Simulation summary

wurtzite AlN (P63mc), Si_{N}, charge 0, spin 1/2, about C1 symmetry, nucleus: Al with 3 N at 1.88 to 1.89 Å and 1 Si at 2.25 Å, 2.25 Å from the atom with the most spin by HSE06 (remark: the isotropic part lacks core polarization) => isotropic hyperfine parameter a for ²⁷Al -14.7 MHz, axial hyperfine coupling constant b of ²⁷Al with A∥ = a + 2b 0.45 MHz
α-Al2O3 (R-3c), nearest-neighbor V_{O}–H_{i} pair, charge 0, spin 1/2, about C1 symmetry, nucleus: Al with 1 H at 1.65 Å and 5 O at 1.85 to 2.00 Å, 3.43 Å from the atom with the most spin by HSE06 (remark: this charge is never the stable one; the isotropic part lacks core polarization) => isotropic hyperfine parameter a for ²⁷Al 243 MHz, axial hyperfine coupling constant b of ²⁷Al with A∥ = a + 2b 11.3 MHz